Simulation summary

## c-Si, H at an interstitial site paired with substitutional Pd, charge 0, spin 1/2, about C1 symmetry, nucleus: Si with 4 Si at 2.35 to 2.36 Å, 3.85 Å from the atom with the most spin
PBEsol on HSE06 geometries results
remark: the isotropic part lacks core polarization
²⁹Si isotropic hyperfine coupling constant: -19.4 MHz
b(²⁹Si) (A∥ = a + 2b): -3.58 MHz

## zinc-blende SiGe (F-43m), Se on Si's site, an ordered alloy, in its lowest form at each charge
HSE06 results
remark: not checked against measurements
relaxation volume in charge state +1 with the Fermi level at the valence band maximum: 9.3 Å^3
ΔV_rel (q = +1, EF = EC): 6.5 Å^3
sensitivity of the defect formation energy to biaxial tensile strain in the (001) plane, charge state +1, electron chemical potential at the VBM: -64 meV/%
∂E_form/∂ε for [110] uniaxial loading with free lateral relaxation, tensile strain positive, charge +1, Fermi energy at the VBM: -31 meV/%

## tetragonal TiBaO₃ (P4mm), tetragonal perovskite structure, in tension along [001], other stresses relaxed
r²SCAN results
remark: in r2SCAN the structure is unstable, or nearly so, even before it's strained; the structure may change to another form before the highest stress
ε_trans (⊥ load, ⊥ [100]) at ε_axial = +55%: -7.0 %
ε_trans (⊥ load, ⊥ [100]) at ε_axial = +57.5%: -6.4 %

## Mo(CH₂CHCHCH₂)(ads) → Mo(CH₂CHCCH₂)(ads) + H(ads) on the Mo(110) surface
RPBE//rev-vdW-DF2 results
remark: this method puts whole depositions too far uphill; a bond is so stretched that an adsorbate may be little more than its pieces
reaction energy relative to isolated adsorbed species, without coadsorbate interactions: -0.09 eV

## gaseous ReBr5⁺, doublet, cation of: rhenium pentabromide
ωB97X-D3(BJ) results
shortest central atom–ligand distance d(Re–Br): 2.265 angstrom
longest Re(center)–Br(ligand) distance: 2.359 angstrom
min ∠Br-Re-Br: 85 degrees
widest angle at rhenium between two Re–Br bonds: 146 degrees

## SiOCH, modeled as methylated amorphous SiO₂ with 2.8 Si-CH₃ and 1.4 OH per nm², reaction O-H* + SiH4 → O-SiH3* + H2, supercell area 1.45 nm², p_gas = 10 Pa
transition-state theory on HSE06-D3(BJ)//r2SCAN+rVV10 results
remark: r2SCAN+rVV10 missed its lab check on sticking probabilities; one patch of a glass that a learned potential made; the slab may have a lower form
log10(r_net / s⁻¹) per site at 150 °C, competing reactions neglected: -13.5
log10(r_net / s⁻¹) per site at 250 °C, competing reactions neglected: -10.6
log10(r_net / s⁻¹) per site at 350 °C, competing reactions neglected: -8.6
log10(r_net / s⁻¹) per site at 450 °C, competing reactions neglected: -7.1

## tetragonal (P42/nmc) Hf0.5Zr0.5O2 with V on 12.5% of the cation sites and compensating vacancies on 3.12% of the cation sites, stress-free, one quasi-random Zr14Hf13V4O64 cell
HSE06 results
remark: not checked against measurements; the tetragonal cell is distorted, and is tetragonal only on average
theoretical band gap Eg (counting any defect levels): 3.83 eV

## regular Al-O bond near the interface of Al2O3 on Al0.25Ga0.75N(0001), 1.6 Å into the amorphous Al2O3 from interface 1, the Ga face, (0001), of Al0.25Ga0.75N against Al2O3, total charge 0, reaction: among the atoms of Al-O + HF, a step that breaks O-Al, Al-F, O-H and Al-F and forms O-H, O-Al, Al-F and Al-F
RPBE results
remark: one path at one site in one model; not checked against measurements
ΔE_rxn: 2.25 eV